[mBEEF] Mg2Ni3Pt3 (space group Pmmm, no. 47) (remark: doubtful: it includes the strain energy of another functional's geometry): formation energy = -0.48 eV per atom
[DFT-PBEsol] Pd4InCo (space group Pm, no. 6): net spin moment = 0.39 μB per atom
[r2SCAN+D3(BJ)] CH4 (space group I-43m, no. 217): onset of the high-absorption region (α ≥ 10/μm) = 9.038 eV, R at 589 nm = 3.101 %, n(589 nm) = 1.427, extinction coefficient κ (λ = 589 nm) = 0.000, n(193 nm) = 1.535, extinction coefficient κ (λ = 193 nm) = 0.000
[SCAN+rVV10] ReNa3H6 (space group Fm-3m, no. 225): volume per atom = 11.3 Å³ per atom